Calculated properties

DFT-HSE06 predicts that F6 Pd1 Zn1 (R-3) has a calculated electronic band gap of 3.9 eV.

DFT-HSE06 gives As1 Se1 Te1 (C2/m) a calculated electronic band gap of 0.4 eV.

DD-r2SCANH with spin-orbit coupling predicts that S1 Sn1 Te1 (P21/c) has a calculated electronic band gap of 1.8 eV.

DFT-r2SCAN gives Ge1 Mg2 P4 Sn1 (I-4) a calculated electronic band gap of 1.9 eV.

an optimally tuned hybrid with spin-orbit coupling gives O3 Sr1 (Aea2) a calculated electronic band gap of 6.8 eV.

DFT-r2SCAN gives Ba1 O8 Th1 V2 (I-4m2) a calculated electronic band gap of 3.3 eV.

r2SCANh predicts that As1 Ca16 O48 Sn15 (P-1) has a calculated electronic band gap of 0.7 eV.

DFT-r2SCAN gives Ga1 Ho3 Se2 (Immm) (remark: 4f levels left out) a calculated electronic band gap of 0.0 eV.

PBE0 predicts that Mg2 O8 P2 Sr1 (P-3) has a calculated electronic band gap of 7.4 eV.

r2SCAN+rVV10 predicts that Bi3 In1 S6 (P21/m) has a calculated electronic band gap of 1.5 eV.

DFT-r2SCAN predicts that O19 Sr8 V6 (C2/m) has a calculated electronic band gap of 0.0 eV.

DFT-HSE06 gives Nb1 O4 Tl1 (P2/c) a calculated electronic band gap of 3.6 eV.

QSGW predicts that As2 Be2 Mg1 (P-3m1) has a calculated electronic band gap of 1.6 eV.

evGW0 predicts that Mg6Se5S (C2/m) has a calculated electronic band gap of 3.8 eV.

HSEsol predicts that Cu12 Nb3 Sb1 Te16 (I-43m) has a calculated electronic band gap of 0.5 eV.

DFT-HSE06 predicts that Al1 O6 Sb1 Sr2 (Fm-3m) has a calculated electronic band gap of 4.1 eV.

DFT-r2SCAN predicts that Al5 Pt1 Sc1 (P4/mmm) has a calculated electronic band gap of 0.0 eV.

PBE0 gives Ba15SrO4F24 (Cm) a calculated electronic band gap of 5.8 eV.

DFT-HSE06 gives Sr2ZrSn(BO3)4 (R-3) a calculated electronic band gap of 5.8 eV.

HSE06+D3 gives Ga1 In1 Te4 Zn1 (I-4) a calculated electronic band gap of 1.8 eV.

HSEsol gives Hf1 N32 Sr32 V7 (P1) a calculated electronic band gap of 0.7 eV.

DFT-r2SCAN predicts that B2 Ir6 Sn5 (P-62m) has a calculated electronic band gap of 0.0 eV.

DD-r2SCANH with spin-orbit coupling predicts that Cd1 Te5 Zn4 (P3m1) has a calculated electronic band gap of 1.9 eV.

r2SCAN+U gives calcium ferrite-type NaV2O4 a calculated electronic band gap of 0.4 eV.